DFT results

1. tetragonal VGa₂Al in I4̄m2, tetragonal: r2SCAN meta-GGA small-sphere absorption in water over the 400–700 nm range 7.3 μm²/μm³, small-sphere absorption in water over the 700–1350 nm range 2.0 μm²/μm³
2. orthorhombic Y₃Zn₃Ge₂ in Cmcm, orthorhombic: r2SCAN meta-GGA small-sphere absorption in water over the 400–700 nm range 17 μm²/μm³, small-sphere absorption in water over the 700–1350 nm range 6.3 μm²/μm³
3. hexagonal HfCu₂Zn₃ in P6₃/mmc, hexagonal: r2SCAN meta-GGA small-sphere absorption in water over the 400–700 nm range 17 μm²/μm³, small-sphere absorption in water over the 700–1350 nm range 4.0 μm²/μm³
4. Ti3Rh5Pd in P63/mcm: r2SCAN meta-GGA small-sphere absorption in water over the 400–700 nm range 6.9 μm²/μm³, small-sphere absorption in water over the 700–1350 nm range 2.7 μm²/μm³
5. monoclinic Sr₂Au₈Bi in C2/m, monoclinic: r2SCAN meta-GGA small-sphere absorption in water over the 400–700 nm range 23 μm²/μm³, small-sphere absorption in water over the 700–1350 nm range 4.7 μm²/μm³
6. tetragonal Mg₂Ni₂Cu in P4/mbm, tetragonal: r2SCAN meta-GGA small-sphere absorption in water over the 400–700 nm range 15 μm²/μm³, small-sphere absorption in water over the 700–1350 nm range 5.8 μm²/μm³
7. Ir2CuGa in Fm-3m: r2SCAN meta-GGA small-sphere absorption in water over the 400–700 nm range 17 μm²/μm³, small-sphere absorption in water over the 700–1350 nm range 7.0 μm²/μm³
8. Hf5TaN6 in C2/m: r2SCAN meta-GGA small-sphere absorption in water over the 400–700 nm range 31 μm²/μm³, small-sphere absorption in water over the 700–1350 nm range 1.1 μm²/μm³
9. orthorhombic Hf₄Zr₄In₃ in Immm, orthorhombic: r2SCAN meta-GGA small-sphere absorption in water over the 400–700 nm range 14 μm²/μm³, small-sphere absorption in water over the 700–1350 nm range 4.7 μm²/μm³
10. tetragonal HfRuIn₅ in P4/mmm, tetragonal: r2SCAN meta-GGA small-sphere absorption in water over the 400–700 nm range 12 μm²/μm³, small-sphere absorption in water over the 700–1350 nm range 6.6 μm²/μm³
11. tetragonal Li₃Pd₄Ge in I4/mmm, tetragonal: r2SCAN meta-GGA small-sphere absorption in water over the 400–700 nm range 21 μm²/μm³, small-sphere absorption in water over the 700–1350 nm range 4.8 μm²/μm³
12. tetragonal Zr₂ZnIn in P4/mmm, tetragonal: r2SCAN meta-GGA small-sphere absorption in water over the 400–700 nm range 15 μm²/μm³, small-sphere absorption in water over the 700–1350 nm range 6.4 μm²/μm³